DFT results

Calculations on substitutional Cr on the Si site at a perfect 60° dislocation in elemental silicon in No. 227 (Burgers vector 1/2⟨110⟩, line along ⟨110⟩, glide plane (111), core structure: glide set, with a 5/7 ring and its core atoms paired along the line, one defect per 15.4 Å of line) with r2SCAN yield a distance between Cr and its closest neighboring atom at the core, charge 0 of 2.43 angstrom, a Löwdin charge on Cr at the dislocation core in charge state 0 of 0.72 e, a Hirshfeld moment on the Cr atom at the dislocation core (q = 0) of 3.50 Bohr magnetons, a separation between the most favourable binding site and the centre of the dislocation core in charge state 0 of 2.4 angstrom and an excess Voronoi volume of its most stable site in the clean dislocation core, for charge state 0 of -0.3 %.